Computed values

r2SCAN run on monoclinic CoNiAl2 (No. 4), (100)-oriented surface, film thickness 13.7 Å (remark: doubtful: it includes the strain energy of another functional's geometry) finished: specific surface energy = 2.00 J m-2
PBEsol run on rhombohedral Hg2Mg3S4Se (No. 160), (11-20)-oriented surface, film thickness 4.1 Å finished: specific surface energy = 0.36 J m-2
PET-OMAD-S (machine-learned potential) run on cubic SrCaOsH6 (No. 216), (110)-oriented surface, film thickness 5.2 Å finished: specific surface energy = 0.61 J m-2
PET-OMat-S (machine-learned potential) run on trigonal CoPtNi (No. 156), (11-20)-oriented surface, film thickness 5.2 Å finished: specific surface energy = 2.26 J m-2
PBEsol run on rock-salt PbSe (Fm-3m), (001) surface, 12.4 Å film (remark: doubtful: it includes the strain energy of another functional's geometry) finished: specific surface energy = 0.22 J m-2
r2SCAN+D4 run on zinc-blende CdSe (F-43m), (110) surface, 11.0 Å film (remark: doubtful: it includes the strain energy of another functional's geometry) finished: specific surface energy = 0.44 J m-2
PBE run on L12 LaPd3 (Pm-3m), (111) surface, 7.3 Å film finished: specific surface energy = 1.10 J m-2
MACE-MPA-0 (machine-learned potential) run on cubic LiPdAgIn (No. 216), (110)-oriented surface, film thickness 9.0 Å finished: specific surface energy = 0.82 J m-2
PBE run on L12 Ni3Ga, (111)-oriented surface, film thickness 6.2 Å finished: specific surface energy = 1.59 J m-2
PBE run on alpha-manganese telluride, (10-10)-oriented surface, film thickness 7.3 Å (remark: not the ground state) finished: specific surface energy = 0.39 J m-2
PBEsol run on rhombohedral InGaO3 (No. 148), (0001)-oriented surface, film thickness 4.7 Å finished: specific surface energy = 1.27 J m-2
PBE run on KAgIn2Se2 (P-3m1), (11-20) surface, 4.1 Å film finished: specific surface energy = 0.23 J m-2
PBE run on LuZrSb (I4/mmm), (100) surface, 8.5 Å film finished: specific surface energy = 1.29 J m-2
PET-OMat-S (machine-learned potential) run on hexagonal ThRhGa (No. 189), (10-10)-oriented surface, film thickness 12.3 Å finished: specific surface energy = 1.27 J m-2
PBEsol run on tetragonal HfSnO4 (No. 109), (110)-oriented surface, film thickness 7.2 Å finished: specific surface energy = 1.38 J m-2
r2SCAN run on Heusler LiIrGa2, (110)-oriented surface, film thickness 6.4 Å finished: specific surface energy = 1.09 J m-2
r2SCAN run on monoclinic Fe2Ni (No. 12), (100)-oriented surface, film thickness 12.3 Å (remark: doubtful: it includes the strain energy of another functional's geometry) finished: specific surface energy = 2.16 J m-2
PBEsol run on tetragonal protactinium diantimonide (No. 129), (100)-oriented surface, film thickness 6.4 Å finished: specific surface energy = 1.24 J m-2
vdW-DF run on Ag (Fm-3m), (001) surface, 6.1 Å film finished: specific surface energy = 0.86 J m-2; vs observed: Ag (Fm-3m): mean surface energy 1.14 J/m² (crystal-vapour)
MACE-MPA-0 (machine-learned potential) run on PdNiGeSi (Pmm2), (110) surface, 7.0 Å film finished: specific surface energy = 0.74 J m-2
PET-OMAD-S (machine-learned potential) run on monoclinic Ga4AlAs4Sb (No. 8), (010)-oriented surface, film thickness 4.1 Å finished: specific surface energy = 0.54 J m-2
PET-MAD-S 1.6 (machine-learned potential) run on hexagonal Mg3Au (No. 194), (0001)-oriented surface, film thickness 4.3 Å finished: specific surface energy = 0.91 J m-2
PBEsol run on rhombohedral LiAgCl2 (No. 166), (11-20)-oriented surface, film thickness 5.6 Å finished: specific surface energy = 0.33 J m-2
SevenNet-l3i5 (machine-learned potential) run on orthorhombic AuCu2Sn (No. 40), (100)-oriented surface, film thickness 4.4 Å finished: specific surface energy = 0.73 J m-2